r2SCAN gives gallium vanadate (space group Pnc2, No. 30) an electron mass (along a) of 4.1 m_e, an electron mass (along b) of 4.2 m_e and an electron mass (along c) of 7.3 m_e.

r²SCAN+rVV10 predicts that Br2 Cu1 S2 Se4 (space group P1̄, No. 2) has an electron mass (at 19° from [10−1]) of 2.8 m_e, an electron mass (at 12° from [1−10]) of 4.6 m_e and an electron mass (at 27° from a) of 19 m_e.

r²SCAN+rVV10 gives Ac1 Br6 In2 Na1 (space group R3, No. 146) an electron mass (in the ab plane) of 2.8 m_e and an electron mass (along c) of 0.83 m_e.

r²SCAN+rVV10 predicts that C₁₀H₁₀Cl₂CoN₂O₂ (space group C2/c, No. 15) has an electron mass (at 6° from the normal to the bc plane) of 6.0 m_e, an electron mass (along b) of 13 m_e and an electron mass (at 6° from c) of 18 m_e.

r2SCAN predicts that Bi3SnO7 (space group C2221) has an electron mass (along a) of 2.5 m_e and an electron mass (along c) of 3.2 m_e.

r²SCAN+U gives mullite-type Bi₂Fe₂Ga₂O₉ an electron mass (along c) of 1.6 m_e.

r²SCAN+U gives Ac2 Mg1 O6 V1 (space group R3̄, No. 148) an electron mass (in the ab plane) of 10 m_e and an electron mass (along c) of 5.9 m_e.

r2SCAN gives SrNp(PO4)2 (space group Cmce) an electron mass (along a) of 8.5 m_e and an electron mass (along b) of 10 m_e.